| crystal | case | theory | remark | result |
|---|---|---|---|---|
| gas-phase reaction MoO2Br2 + SiCl(OSiH3)3 → MoO2BrCl + SiBr(OSiH3)3 | second reactant: a molecular model of a chloride; surface modeled: silica | ωB97X-D3(BJ) | - | new Mo–Cl bond length in the first product 2.24 angstrom; MBO of the newly formed Mo–Cl bond in product 1 1.00; Hirshfeld partial charge on the Mo atom of the first product 0.86 e; new Si–Br bond length in the second product 2.22 angstrom; Si-Br Mayer BO (bond formed, product 2) 1.08; q(Si) (Hirshfeld, reaction site, second product) 0.55 e |
| surface reaction SiH3SiH2SiH2_ads → SiH3SiH2_ads + SiH2_ads on C54 TiSi2(111), Si termination | - | rev-vdW-DF2 | this method missed its lab check | intrinsic activation energy of the surface step, from the adsorbed reactant 0.47 eV |